DFT results

rhombohedral GeTe in R3m, polar rhombohedral structure, in biaxial tension in (10-10), equal strains in the plane, free along its normal
functional: DFT-r2SCAN
lowest phonon frequency (over a small supercell's wavevectors without the translations, negative if imaginary, at 4% biaxial strain): 1.26 THz

AuSn in P63/mmc, NiAs-type structure, in shear on (10-10) along [-12-10], other stresses relaxed
functional: DFT-r2SCAN
lowest phonon frequency (over a small supercell's wavevectors without the translations, negative if imaginary, at 21% shear strain): 0.82 THz
lowest phonon frequency (over a small supercell's wavevectors without the translations, negative if imaginary, at 28% shear strain): 0.38 THz

cubic hafnium carbide (HfC) in Fm-3m, shear plane (001), shear direction [110], remaining stresses zero
functional: DFT-r2SCAN
lowest phonon frequency (over a small supercell's wavevectors without the translations, negative if imaginary, at 24.5% shear strain): 1.50 THz

cubic beryllium telluride (BeTe) in F-43m, under [111] uniaxial tensile stress
functional: DFT-r2SCAN
lowest phonon frequency (over a small supercell's wavevectors without the translations, negative if imaginary, at 12.5% tensile strain): 2.22 THz

cubic ruthenium silicide (RuSi) in Pm-3m, shear plane (110), shear direction [1-11], remaining stresses zero
functional: DFT-r2SCAN
remark: past the first instability in r2SCAN
lowest phonon frequency (over a small supercell's wavevectors without the translations, negative if imaginary, at 14% shear strain): -2.02 THz
lowest phonon frequency (over a small supercell's wavevectors without the translations, negative if imaginary, at 17.5% shear strain): -3.31 THz

hexagonal tantalum silicide (TaSi<sub>2</sub>) in P6<sub>2</sub>22, C40-type, [0001] tensile loading, transverse and shear stresses relaxed
functional: DFT-r2SCAN
remark: past the first instability in r2SCAN
lowest phonon frequency (over a small supercell's wavevectors without the translations, negative if imaginary, at 17.5% tensile strain): -2.39 THz

tetragonal CuAl<sub>2</sub> intermetallic in I4/mcm, C16-type, [110] tensile loading, transverse and shear stresses relaxed
functional: DFT-r2SCAN
remark: the structure may change to another form before the highest stress; past the first instability in r2SCAN
lowest phonon frequency (over a small supercell's wavevectors without the translations, negative if imaginary, at 15% tensile strain): -0.84 THz
lowest phonon frequency (over a small supercell's wavevectors without the translations, negative if imaginary, at 22.5% tensile strain): -2.07 THz

cubic BAs in F-43m, biaxial tension, ε<sub>xx</sub> = ε<sub>yy</sub>, σ<sub>zz</sub> = 0, z ⊥ (100)
functional: DFT-r2SCAN
lowest phonon frequency (over a small supercell's wavevectors without the translations, negative if imaginary, at 20% biaxial strain): 3.67 THz